Simulation summary

Formula	Case	Theory	Remark	O 1s BE shift (initial state only) vs. mean O BE of the defect-free film [eV]	O 1s binding energy shift in the initial-state approximation, relative to the same atom without the defect [eV]
amorphous 3:2:1 indium-gallium-zinc oxide	O atom (bonded to 2 In and 2 Ga; 2.89 Å from the defect) at interstitial H (charge +1; as a hydroxyl; nearest metals Ga at 2.4 Å, In at 2.6 Å, Ga at 2.7 Å, Ga at 2.7 Å and In at 3.2 Å)	r²SCAN	not checked against measurements; a learned potential made the glass; without the cell's charged background, about 0.2 eV higher per unit of positive charge; with the core hole its sign may differ	0.39	0.03
amorphous Ga-Zn oxide (Ga:Zn = 2:1)	O atom (bonded to 3 Ga; 3.97 Å from the defect) at an O vacancy (charge 0; the missing O was bonded to 2 Ga and 2 Zn; nearest metals Zn at 1.6 Å, Zn at 1.6 Å, Ga at 1.9 Å, Ga at 2.5 Å and Ga at 3.5 Å)	r²SCAN	not checked against measurements; a learned potential made the glass; with the core hole its sign may differ	0.60	-0.07
amorphous indium-gallium oxide (3:1 In:Ga)	O atom (bonded to 3 In; to 4 In without the defect; 3.31 Å from the defect) at interstitial H (charge -1; as a hydroxyl; nearest metals In at 2.6 Å, In at 2.6 Å, In at 2.9 Å, In at 3.2 Å and In at 3.5 Å)	r²SCAN	not checked against measurements; a learned potential made the glass; metals trap two of the electrons, and in HSE06 such forms are almost never as stable as charge +1; without the cell's charged background, about 0.2 eV higher per unit of positive charge; with the core hole its sign may differ	-0.25	-0.28
amorphous 1:3:6 indium-gallium-zinc oxide	O atom (bonded to 1 In, 1 Ga and 1 Zn; 2.50 Å from the defect) at interstitial H (charge +1; as a hydroxyl; nearest metals Zn at 2.5 Å, Zn at 2.5 Å, Zn at 2.6 Å, Ga at 3.1 Å and In at 3.6 Å)	r²SCAN	not checked against measurements; a learned potential made the glass; includes a lasting rearrangement of the glass; without the cell's charged background, about 0.2 eV higher per unit of positive charge; with the core hole its sign may differ	-0.28	0.08
amorphous In-Ga-Zn oxide (In:Ga:Zn = 3:1:2)	O atom (bonded to 4 In; 2.94 Å from the defect) at an O vacancy (charge 0; the missing O was bonded to 3 In and 1 Ga; nearest metals In at 1.5 Å, Ga at 1.8 Å, In at 2.3 Å, In at 2.4 Å and Zn at 3.0 Å)	r²SCAN	not checked against measurements; a learned potential made the glass; it may ionize in a larger cell; with the core hole its sign may differ	0.11	0.15
amorphous 2:3:1 indium-gallium-zinc oxide	O atom (bonded to 2 In and 1 Ga; 2.83 Å from the defect) at an O vacancy with one H 3.9 Å away (charge -1; as H on metal; the missing O was bonded to 1 In, 2 Ga and 1 Zn; the metals nearest to the vacant site are Zn at 1.5 Å, Ga at 1.8 Å, Ga at 2.1 Å, Zn at 2.6 Å and In at 3.6 Å)	r²SCAN	not checked against measurements; a learned potential made the glass; metals trap two of the electrons, and in HSE06 such forms are almost never as stable as charge +1; without the cell's charged background, about 0.2 eV higher per unit of positive charge; with the core hole its sign may differ	-0.25	0.02
amorphous indium-zinc oxide (5:1 In:Zn)	O atom (bonded to 3 In and 1 Zn; 3.35 Å from the defect) at an O vacancy (charge +2; the missing O was bonded to 4 In; nearest metals In at 2.1 Å, In at 2.4 Å, In at 2.6 Å, In at 3.1 Å and In at 3.1 Å)	r²SCAN	not checked against measurements; a learned potential made the glass; without the cell's charged background, about 0.2 eV higher per unit of positive charge; with the core hole its sign may differ	0.11	0.02
amorphous indium-zinc oxide (1:3 In:Zn)	O atom (bonded to 1 In and 3 Zn; to 1 In and 4 Zn without the defect; 2.57 Å from the defect) at an O vacancy (charge +2; the missing O was bonded to 1 In and 4 Zn; nearest metals Zn at 2.0 Å, Zn at 2.1 Å, Zn at 2.3 Å, In at 2.4 Å and Zn at 3.0 Å)	r²SCAN	not checked against measurements; a learned potential made the glass; includes a lasting rearrangement of the glass; without the cell's charged background, about 0.2 eV higher per unit of positive charge; with the core hole its sign may differ	0.13	0.04
amorphous 1:4:1 indium-gallium-zinc oxide	O atom (bonded to 3 Ga and 1 Zn; to 3 Ga without the defect; 3.30 Å from the defect) at interstitial H (charge +1; as a hydroxyl; nearest metals Ga at 2.4 Å, Zn at 2.5 Å, Ga at 3.1 Å, Ga at 3.2 Å and Ga at 3.3 Å)	r²SCAN	not checked against measurements; a learned potential made the glass; includes a lasting rearrangement of the glass; without the cell's charged background, about 0.2 eV higher per unit of positive charge; with the core hole its sign may differ	0.26	0.06
amorphous indium-gallium oxide (1:5 In:Ga)	O atom (bonded to 1 In and 2 Ga; 3.20 Å from the defect) at interstitial H (charge +1; as a hydroxyl; nearest metals Ga at 2.4 Å, Ga at 2.5 Å, Ga at 2.6 Å, In at 2.8 Å and Ga at 2.8 Å)	r²SCAN	not checked against measurements; a learned potential made the glass; without the cell's charged background, about 0.2 eV higher per unit of positive charge; with the core hole its sign may differ	0.21	0.26
amorphous 1:2:1 indium-gallium-zinc oxide	O atom (bonded to 2 Ga and 1 Zn; 3.40 Å from the defect) at interstitial H (charge -1; as a hydroxyl; nearest metals Ga at 2.4 Å, Zn at 2.6 Å, In at 3.0 Å, Ga at 3.1 Å and Ga at 3.5 Å)	r²SCAN	not checked against measurements; a learned potential made the glass; it may ionize in a larger cell; metals trap two of the electrons, and in HSE06 such forms are almost never as stable as charge +1; without the cell's charged background, about 0.2 eV higher per unit of positive charge; with the core hole its sign may differ	-0.25	-0.09
amorphous In-Zn oxide (In:Zn = 1:1)	O atom (bonded to 2 In and 1 Zn; to 2 In and 2 Zn without the defect; 2.83 Å from the defect) at an O vacancy holding one H (charge +1; as H on metal; the missing O was bonded to 3 In and 1 Zn; nearest metals Zn at 1.8 Å, In at 2.2 Å, In at 2.3 Å, In at 2.8 Å and In at 2.9 Å)	r²SCAN	not checked against measurements; a learned potential made the glass; without the cell's charged background, about 0.2 eV higher per unit of positive charge; with the core hole its sign may differ	-0.30	0.03
amorphous Ga-Zn oxide (Ga:Zn = 1:2)	O atom (bonded to 1 Ga and 2 Zn; 2.98 Å from the defect) (the lower in shift of 2 such) at an O vacancy with one H 4.0 Å away (charge -1; as H on metal; the missing O was bonded to 1 Ga and 2 Zn; the metals nearest to the vacant site are Zn at 1.4 Å, Zn at 1.7 Å, Ga at 2.1 Å, Ga at 3.1 Å and Zn at 3.2 Å)	r²SCAN	not checked against measurements; a learned potential made the glass; metals trap two of the electrons, and in HSE06 such forms are almost never as stable as charge +1; without the cell's charged background, about 0.2 eV higher per unit of positive charge; with the core hole its sign may differ	-0.19	0.03
amorphous 1:1:2 indium-gallium-zinc oxide	O atom (bonded to 4 Zn; 2.58 Å from the defect) at an O vacancy holding one H (charge -1; as H on metal; the missing O was bonded to 1 In and 3 Zn; nearest metals Zn at 1.7 Å, In at 1.8 Å, Zn at 2.2 Å, Zn at 2.5 Å and Zn at 3.5 Å)	r²SCAN	not checked against measurements; a learned potential made the glass; it may ionize in a larger cell; metals trap two of the electrons, and in HSE06 such forms are almost never as stable as charge +1; without the cell's charged background, about 0.2 eV higher per unit of positive charge; with the core hole its sign may differ	0.19	0.20
amorphous In2O3	O atom (bonded to 4 In; 3.92 Å from the defect) at interstitial H (charge -1; as a hydroxyl; nearest metals In at 2.6 Å, In at 2.7 Å, In at 2.7 Å, In at 2.9 Å and In at 3.5 Å)	r²SCAN	not checked against measurements; a learned potential made the glass; it may ionize in a larger cell; metals trap two of the electrons, and in HSE06 such forms are almost never as stable as charge +1; includes a lasting rearrangement of the glass; without the cell's charged background, about 0.2 eV higher per unit of positive charge; with the core hole its sign may differ	0.05	-0.03
amorphous gallium-zinc oxide (1:1 Ga:Zn)	O atom (bonded to 2 Ga and 1 Zn; 2.44 Å from the defect) at an O vacancy holding one H (charge -1; as H on metal; the missing O was bonded to 2 Ga and 1 Zn; nearest metals Ga at 1.2 Å, Ga at 1.8 Å, Zn at 2.1 Å, Ga at 3.4 Å and Ga at 3.7 Å)	r²SCAN	not checked against measurements; a learned potential made the glass; metals trap two of the electrons; without the cell's charged background, about 0.2 eV higher per unit of positive charge; with the core hole its sign may differ	-0.05	0.00